First-principles data

orthorhombic Cu2ZnGeSTe3 (Amm2), external pressure of 6 GPa
functional: GGA-PBEsol
density of states within about 0.4 eV of the Fermi energy: 0.281 states/eV per atom

monoclinic Hf4N5 (C2/m)
functional: MACE-MPA-0 (machine-learned potential)
formation energy from the elements: -1.82 eV per atom

Ti3Nb2Ru3 (Cmmm)
functional: r²SCAN
density of states within about 0.2 eV of the Fermi energy: 0.704 states/eV per atom

Mg2VO3 (Immm)
functional: HSE
net magnetization: 0.00 μ_B/atom

trigonal W2TiMoS8 (P3m1), (0001)-plane biaxial strain: +0.8%
functional: r²SCAN+rVV10
strain energy: 1.894 meV atom⁻¹
⟨σ_∥⟩ (tension positive): 2.208 GPa

monoclinic Cu2HgPbSeTe3 (Cm)
functional: r²SCAN
formation energy from the elements: -0.18 eV per atom

In5AlN3P3 (P3m1)
functional: HSE
remark: doubtful: it includes the strain energy of another functional's geometry
formation energy from the elements: -0.11 eV per atom

cubic Sb (Fm-3m)
functional: r²SCAN
density of states within about 0.2 eV of the Fermi energy: 0.685 states/eV per atom
average Fermi velocity: 14.19 10⁵ m/s